First-principles data

Task: estimate the r2SCAN on r2SCAN+rVV10 geometries result for a surface O atom (bonded to Si, and to Al of the adsorbate; 0.1 Å below the adsorbate-free surface's top heavy atom) beside reacted AlEt3 (split into C4H10Al (on O) and C2H5 (on Si)) on a-SiO2 with OH coverage of 4.1 nm⁻² (surface concentration Γ = 0.69 nm⁻²) (remark: one small patch, and a learned potential made the glass; the surface is metastable, as it has a lower form; other products may be lower).
Answer: atoms-in-molecules (AIM) charge on O in the ground state -1.63 e and Bader charge of O with the core hole (hole charge included) -0.90 e

Task: estimate the r2SCAN on r2SCAN+rVV10 geometries result for a surface O atom (bonded to Mo of the adsorbate; 1.6 Å above the adsorbate-free surface's top heavy atom) beside reacted MoF6 (turned into F6MoO (with O from the slab, on Al)) on amorphous Al2O3 with 7.2 F per nm² (coverage 0.90 per nm²) (remark: one small patch, and a learned potential made the glass; the surface is metastable, as it has a lower form; other products may be lower).
Answer: atoms-in-molecules (AIM) charge on O in the ground state -0.61 e

Task: estimate the DFT-r2SCAN result for substitutional P on the Hf site (P_Hf) in m-hafnium(IV) oxide (charge -1, atom: O with 3 Hf at 2.06 to 2.11 Å, 2.8 Å from the defect).
Answer: QTAIM atomic charge of O in the ground state -1.28 e and shift in the QTAIM atomic charge of O from its value in the defect-free crystal 0.07 e

Task: estimate the DFT-r2SCAN result for substitutional As on the O site (As_O) in monoclinic zirconium(IV) oxide (+1 charge state, on the oxygen site with 3 zirconium neighbors between 2.05 and 2.16 Å).
Answer: Q_O (Bader, single atom at r = 4.4 Å from the defect centre) -1.34 e, Q_Zr (Bader, single atom at r = 4.4 Å from the defect centre) 2.66 e and Q_O (Bader, single atom at r = 4.5 Å from the defect centre) -1.34 e